* ZnGaAsS [R3m, No. 160], Ge(Ga), 1 out of 13: HSE06 hybrid DFT (remark: doubtful: it includes the strain energy of another functional's geometry) energy of substitution 2.19 eV
* ordered Hg0.75Zn0.25Se [I-42m, No. 121], Al(Hg) (site 2 of 2), 1 out of 12: DFT (PBEsol) energy of substitution -0.93 eV
* Nb2Pt9Au [P4/mmm, No. 123], Ta(Nb), 1 out of 8: DFT (PBEsol) energy of substitution -0.25 eV
* Cd2Zn2SSe3 [Amm2, No. 38], Hg(Cd), 1 out of 8: DFT-LDA (remark: doubtful: it includes the strain energy of another functional's geometry) energy of substitution 0.70 eV
* Sr7In3O2 [P2/m, No. 10], Ge(In) (next to 2 In and 10 Sr), 1 out of 6: HSE06 hybrid DFT energy of substitution 0.13 eV
* TaWS2Se2 [P3m1, No. 156], In(W), 1 out of 4: TPSS (remark: doubtful: it includes the strain energy of another functional's geometry) energy of substitution 3.90 eV
* Pb7S4Se3 [C2/m, No. 12], Cl(Se) (site 2 of 2), 1 out of 9: PET-OMat-S (machine-learned potential) energy of substitution -0.87 eV
* In3NPAs [Cm, No. 8], O(P) (site 1 of 2), 1 out of 6: DFT-LDA (remark: doubtful: it includes the strain energy of another functional's geometry) energy of substitution -1.76 eV
* Ba2WO5 [Pnma, No. 62], Mo(W), 1 out of 4: r2SCAN meta-GGA (remark: doubtful) energy of substitution 1.04 eV
* enargite (Cu3AsS4), Sb(Cu) (site 1 of 2), 1 out of 12: HSE06 hybrid DFT energy of substitution 1.92 eV
* LaMnAl3 [R-3m], Co substituting for Mn, 1 in 7: r2SCAN+rVV10 energy of substitution -0.69 eV
* Ga5Al2As5Sb2 [P1], Sn substituting for Ga (site 1 of 5), 1 in 10: r2SCAN+SOC (remark: doubtful: it includes the strain energy of another functional's geometry) energy of substitution 1.42 eV
* Pt2Cu [P3m1, No. 156], Ag(Cu) (next to 3 Cu and 9 Pt), 1 out of 12: HSE06 hybrid DFT (remark: doubtful: it includes the strain energy of another functional's geometry) energy of substitution 0.46 eV
* C15 TiCr2, Ca(Cr), 1 out of 16: r2SCAN meta-GGA energy of substitution 5.32 eV
* MoSi2-type Ti2Pd [I4/mmm], Sb substituting for Pd, 1 in 9: r2SCAN meta-GGA energy of substitution 0.65 eV
* triclinic CuWO4, Sc(W), 1 out of 4: HSE06 hybrid DFT (remark: not the ground state) energy of substitution 3.28 eV
* NiAs-type PtSn [P63/mmc], Zn substituting for Sn, 1 in 24: PET-OMat-S (machine-learned potential) energy of substitution 0.46 eV
* ordered Zr0.8Ti0.2C [C2/m, No. 12], Hf(Zr) (site 1 of 2), 1 out of 12: r2SCAN+SOC (remark: doubtful: it includes the strain energy of another functional's geometry) energy of substitution -0.15 eV
* stannite-type Cu2CdSiTe4, Be(Cu), 1 out of 8: HSE06 hybrid DFT (remark: doubtful: it includes the strain energy of another functional's geometry) energy of substitution 1.14 eV
* FeB4 [Pnnm, No. 58], Al(B) (6-fold site), 1 out of 32: r2SCAN meta-GGA energy of substitution 2.55 eV
* InAl3B2As6 [P1], Hg substituting for B (site 1 of 2), 1 in 4: AM05 (remark: doubtful: it includes the strain energy of another functional's geometry) energy of substitution -0.94 eV
* CuInSi2O6 [R3, No. 146], Sb(Si) (site 1 of 2), 1 out of 8: MACE-MPA-0 (machine-learned potential) energy of substitution 4.84 eV
* ordered Zr0.25Ti0.75V2 [P3m1, No. 156], Fe(V) (site 1 of 4), 1 out of 24: DFT (PBEsol) energy of substitution -1.28 eV
* Hf2GeSb [R3m, No. 160], Bi(Sb), 1 out of 13: r2SCAN meta-GGA energy of substitution 0.78 eV